Calculated properties

- Si_C near the 4H-SiC(11-20)/SiO2 interface, 4H-SiC side of interface 2, depth 3.7 Å, site with 4 Si neighbors: hybrid DFT (HSE06) (remark: one site in one model; a metastable level; includes a wider rearrangement of the stack; not converged with the cell's size; this method missed its lab check) (+1/0) charge transition level above the VBM of 4H-SiC 1.04 eV, +1/0 charge-transition level with respect to the 4H-SiC CBM, positive below it 2.09 eV, thermodynamic transition level ε(+1/0) relative to the valence band maximum of amorphous SiO2 3.17 eV, E_CBM(a-SiO2) − ε(+1/0) 4.31 eV